First-principles data

[GGA-PBEsol] tetragonal GaAl3N4 (#115), (110) biaxial strain, ε = -1.2%: wavenumber of the lowest-lying optical phonon at the Brillouin zone centre (negative if imaginary) = 183.1 cm^-1
[GGA-PBEsol] NbW2Ge6 (C222): cell volume per atom = 15.2 A^3/atom
[GGA-PBE] Co2AgPd2Si5 (P4mm): calculated band gap = 0.00 eV
[PET-MAD-S 1.6 (machine-learned potential)] orthorhombic SnZrN2 (#46): E_form = -0.83 eV/atom